Computed values

r²SCAN+rVV10 predicts that Fm-3m Ag(111) on C2/c Bi2Se3O10(110) has a smallest cross-interface atomic separation of 2.32 Å and a dipole potential step across the interface of 0.0141 eV.